ωB97M-V/SMD//B3LYP-D4 predicts that the second saddle point along the reaction path for Y–O bond rupture by H₃PO₄ in water-solvated YF₂(H₂O)-OY(OH)₂(H₂O) (cluster model for Y₂O₃) (3 further explicit waters, etchant at 1 mol/L, a path on which the metal first binds the new group; at this point: Y-O forms) has an Y-O Wiberg bond order (bond to the leaving group) of 0.41, an intrinsic atomic orbital partial charge on the central yttrium atom of 1.44 e, a leaving O atom charge (IAO) of -0.84 e and a bond order (Wiberg) of the nascent Y–O bond of 0.11.